## La2HgPbSi2 [Imm2], -0.75% uniaxial strain along [100]
PBEsol results
average volume per atom: 25 Å^3/atom

## zinc aluminate spinel, -2.4% biaxial strain parallel to (001), zero out-of-plane strain
PBE results
mean nearest-neighbor separation: 1.905 Å
shortest center-to-vertex distance in the Zn coordination polyhedron: 1.938 Å
longest Zn bond length in the first coordination shell: 1.938 Å

## tetragonal CaAl2ZrO6 [P4/mmm]
PW91 results
E_form: -3.2 eV/atom

## Ga4AlP5 [Cm]
PBEsol results
theoretical energy band gap: 1.6 eV

## orthorhombic Ag5CuSn2 [Pmm2], +1.5% [100] uniaxial strain, lateral dimensions fixed
PW91 results
density of states N(E) averaged over approximately EF ± 0.2 eV: 0.267 states/eV per atom

## Ni5Zn4Ga [P4/m]
LDA results
remark: doubtful: it includes the strain energy of another functional's geometry
E_form: -0.3 eV/atom

## tetragonal InNaO [P4_222]
r²SCAN results
D_calc: 4.006 g/cm³
mean nearest-neighbor separation: 2.187 Å
a: 7.223 Å
cell length c: 4.887 Å
mean bond length between the Na site and its 2 nearest neighbours: 2.175 Å

## GeS, sheet
PBEsol results
me*: 0.17 m_e

## MgSnO3 [Pm-3m]
CHGNet 0.3.0 (machine-learned potential) results
remark: without LO-TO splitting
ω_max(Γ): 722 cm^-1

## monoclinic GeSi2O6 [C2]
PBEsol results
remark: doubtful
harmonic mean of the directional hole effective masses: 3.422 m_e

## monoclinic Mn3CoP4O16 [Pm]
PBE+U results
E_form: -2.4 eV/atom

## L10 NiFe [P4/mmm], +3% (110) biaxial strain
PBEsol results
remark: doubtful
E_strained − E_unstrained: 12.05 meV per atom